Within r2SCAN+rVV10//rev-vdW-DF2, breakdown of NH₂NH already adsorbed on ruthenium (101̄1) into NH₂* and NH* (remark: not checked against measurements) is found to have a reaction energy with each species adsorbed separately of -1.95 eV.

Within HSE06 on r2SCAN geometries, a Ga atom (bonded to 4 O at 1.79 to 1.93 Å) in amorphous In-Ga-O with In:Ga = 1:2 (sample 2, generated by quenching, no defect introduced) (remark: such values missed their lab check; a learned potential made the glass) is found to have a gallium-71 quadrupolar coupling C_Q of 24.7 MHz.

Within DFT (LDA), tetragonal (P42/nmc) Hf0.5Zr0.5O2 with Ge on 6.25% of the cation sites (clamped to the polar phase's (111) plane at 0% biaxial strain, in its own lowest orientation, one quasi-random Hf15Zr15Ge2O64 cell) (remark: not checked against measurements) is found to have a tr(ε∞)/3 of 5.33.

the wet-etch step in which HF in water breaks the Y-O bond of the Y₂O₃ cluster model Y(OH)F(H₂O)-OY(OH)₂(H₂O) (+3 explicit H₂O, c(etchant) = 1 mol/L, metal first coordinates the entering group, alternative to the most favorable path found) was studied in r2SCAN-D4/SMD//B3LYP-D4 (remark: this method missed its lab check; the metal has fewer neighbors than in many solids, so may react far more easily than its film; the metal may hold too few waters; ωB97M-V's barriers on metals are below measured ones; forms with a further bridge, which can be much lower, were left out), where its overall free-energy barrier ΔG‡ (25 °C, largest climb from the reactants or any earlier minimum) equals 46.4 kJ mol⁻¹.

gaseous Zr(SiCl3)Cl3 (name: trichloro(trichlorosilyl)zirconium) was studied in ωB97X-D3(BJ), where its zero-point vibrational energy equals 0.269 eV, its ω_min (harmonic) equals 20 1/cm and its highest harmonic frequency equals 585 1/cm.

the reaction Al(Me-amd)(CH3)* → Al(Me-amd)* + CH3* on Al-terminated θ-CuAl2(001) precovered with 8.2 N per nm² (1.46 nm² cell, Me-amd: N,N'-dimethylacetamidinate) was studied in r2SCAN+rVV10//rev-vdW-DF2 (remark: this method puts whole depositions too far uphill; the surface itself rearranges; the search may have missed a lower arrangement of the layer; may include a further rebuilding of the surface), where its reaction energy with each species adsorbed separately equals 1.19 eV.

Within HSE06 on r2SCAN geometries, InP in F4̄3m (shear plane (110), shear direction [11̄0], remaining stresses zero) (remark: on a coarse k-mesh that may miss the band edges) is found to have an energy gap Eg at the strain of maximum r2SCAN stress of 0.00 eV.

Within hybrid DFT (HSE06), vacant O site in amorphous Ga–Zn oxide (Ga:Zn = 1:5) (EF at CBM, ½O₂ as reference state, 150-atom structure no. 1) (remark: a learned potential made the glass; not checked against measurements; corrected for the glass's own relaxation) is found to have a defect formation energy at the lowest-energy site, q = +2 of 2.79 eV.

one Ti atom on free-standing monolayer 1H-MoTe2 with one Mo vacancy was studied in RPBE on r2SCAN+rVV10 geometries (remark: the same calculation in r2SCAN+rVV10 missed its lab check), where its binding energy at the most stable site, relative to the free atom (positive = bound) equals 8.94 eV and its energy of the most strongly bound site measured from the adatom state on the pristine sheet equals -7.50 eV.

a short-circuited Mo(110)/Hf₀.₅Zr₀.₅O₂(001)/Mo(110) capacitor with a polar Pca2_1 film (8 cation planes thick, ordered alloy, bcc Mo strained to fit the film, abrupt single-domain model, polarization counted from cubic fluorite, with Ti in place of all the outermost cations at its top interface, polarized away from the top interface) was studied in r2SCAN+rVV10 (remark: not checked against measurements), where its zero-field OOP polarization of the mid-film geometry (ref. cubic fluorite) equals 57.7 μC cm⁻², its displacement field D in the middle of the film equals 58.3 μC cm⁻², its through-thickness strain in the middle of the film relative to bulk strained to the same in-plane lattice equals -0.1 % and its mean out-of-plane polar shift between the cation and anion sublattices in the bulk equals 0.29 angstrom.

The reaction Si-O + NH3 → Si-NH2 + H-O of one molecule with one Si-O bond in PSG with a 1:8 P:Si atomic ratio (modeled as Si₃₂P₄O₇₄) (cleavage of one 1.65 Å bond chosen for a low-lying transition state, between an attacked Si bonded to 4 O and a leaving O bonded to 1 P and 1 Si with a bond angle of 153°) was studied in r2SCAN+rVV10 (remark: this method missed its lab check on reaction energies; the glass is a bond-switching model), where its G(products) − G(reactants) at 25 °C with each gas at 1 bar equals 0.87 eV, its G(products) − G(reactants) at 400 °C with each gas at 1 bar equals 1.47 eV and its G(products) − G(reactants) at 900 °C with each gas at 1 bar equals 2.22 eV.

Within transition-state theory with Eckart tunneling on CCSD(T)//ωB97X-D3(BJ), the gas-phase reaction of RhCl(PF₃)₂ with NH₃ giving the oxidative-addition product RhH(NH₂)Cl(PF₃)₂ (remark: the same calculation in ωB97M-V missed its lab check on rates; may be far slower at low pressure; the pair may be trapped as a complex; its basis overbinds saddles with such heavy atoms, so the barrier is probably too low) is found to have a log₁₀ of the second-order rate constant (cm³ molecule⁻¹ s⁻¹) in the infinite-pressure limit at 100 °C of -20.3, a log₁₀ of the second-order rate constant (cm³ molecule⁻¹ s⁻¹) in the infinite-pressure limit at 200 °C of -18.9, a log₁₀ of the second-order rate constant (cm³ molecule⁻¹ s⁻¹) in the infinite-pressure limit at 300 °C of -18.0 and a log₁₀ of the second-order rate constant (cm³ molecule⁻¹ s⁻¹) in the infinite-pressure limit at 400 °C of -17.3.